* orthorhombic AuNi<sub>3</sub>Sn<sub>4</sub> (Pmma, no. 51), fixed AuCu<sub>3</sub>Sn<sub>4</sub> cell: r²SCAN mean distance to the closest neighbouring atom 2.632 Å, mean distance d<sub>avg</sub> of the 8 nearest atoms from the Ni site 2.661 Å
* monoclinic ordered Sn<sub>0.25</sub>Ge<sub>0.75</sub>Te<sub>0.25</sub>Se<sub>0.75</sub> (Pm, no. 6), (001) biaxial strain, ε<sub>∥</sub> = +2.4%, ε<sub>⊥</sub> = 0: rVV10 mean distance to the closest neighbouring atom 2.675 Å, shortest center-to-vertex distance in the Te coordination polyhedron 2.833 Å, maximum first-shell bond length around tellurium 2.857 Å
* hexagonal BaPd<sub>5</sub> (P6/mmm, no. 191), shear strain of +4.5% between the [11-20] and [1-100] directions: LDA mean distance to the closest neighbouring atom 2.722 Å, shortest center-to-vertex distance in the Pd coordination polyhedron 2.636 Å, maximum first-shell bond length around palladium 2.770 Å
* rhombohedral CdAl<sub>2</sub>GeO<sub>6</sub> (R3, no. 146), fixed CdTi<sub>2</sub>GeO<sub>6</sub> cell: PBE mean distance to the closest neighbouring atom 1.981 Å, average distance from the Al site to its first coordination shell 1.972 Å